DFT results

According to GGA-PBEsol, the neutral Ca vacancy (V$_\text{Ca}$) in trigonal Ca$_2$Pt$_6$Si$_3$ [No. 157] (33 atoms per supercell) has a density of states within about 0.4 eV of the Fermi energy of 0.406 states/eV per atom.
According to BEEF-vdW, tetragonal Ba$_2$Bi [No. 139] has a density of states within about 0.4 eV of the Fermi energy of 0.594 states/eV per atom.
At the HSE06 hybrid DFT level, rhombohedral PtPd$_3$In$_4$ [No. 146] shows a density of states within about 0.4 eV of the Fermi energy of 0.243 states/eV per atom.
According to r2SCAN meta-GGA, Zr-site Ta (Ta$_\text{Zr}$) in tetragonal Zr$_4$NbGa$_3$ [No. 140] (x_Ta = 12.5%) has a density of states within about 0.4 eV of the Fermi energy of 0.846 states/eV per atom.
At the MS-B86bl level, LaIrPtGa2 [Cmme] shows a density of states within about 0.4 eV of the Fermi energy of 0.494 states/eV per atom.
According to GGA-PBEsol, the neutral Cu vacancy (V$_\text{Cu}$) (6-fold site) in cubic LaCu$_5$ [No. 216] (24 atoms per supercell) has a density of states within about 0.4 eV of the Fermi energy of 0.468 states/eV per atom.
At the r2SCAN meta-GGA level, Ge-site Zn (Zn$_\text{Ge}$) in hexagonal LaRh$_6$Ge$_3$As [No. 187] (1 of 9 replaced) shows a density of states within about 0.4 eV of the Fermi energy of 0.390 states/eV per atom.
At the r2SCAN meta-GGA level, a neutral Pd antisite on the vanadium site (Pd$_\text{V}$) in tetragonal Ti$_2$VPd$_9$ [No. 123] (48 atoms per supercell) shows a density of states within about 0.4 eV of the Fermi energy of 0.519 states/eV per atom, a spin polarization around the Fermi energy of 24.68 %, a total spin magnetic moment of the cell of 3.765 μ_B and a maximum spin magnetic moment on a single atom of 1.697 μ_B.
At the r2SCAN meta-GGA level, a neutral native F interstitial (F$_\text{i}$) in tetragonal Cs$_2$IrFCl$_5$ [No. 107] (36 atoms per supercell) (remark: doubtful: the cells may differ in a second way, such as a distortion that only some of them made, so their differences needn't come from the stated change) shows a density of states within about 0.4 eV of the Fermi energy of 0.360 states/eV per atom and a spin polarization around the Fermi energy of -44.85 %.
According to rVV10, Se-site I (I$_\text{Se}$) (site 4 of 4) in trigonal SnPtSe$_4$ [No. 164] (1 of 24 replaced) has a density of states within about 0.4 eV of the Fermi energy of 0.287 states/eV per atom.
According to r²SCAN+D3(BJ)+SOC, orthorhombic PtZnAg$_7$ [No. 44] has a density of states within about 0.4 eV of the Fermi energy of 0.245 states/eV per atom.
At the r2SCAN meta-GGA level, Si-site Na (Na$_\text{Si}$) in MnP-type PtSi (1 of 16 replaced) shows a density of states within about 0.4 eV of the Fermi energy of 0.214 states/eV per atom.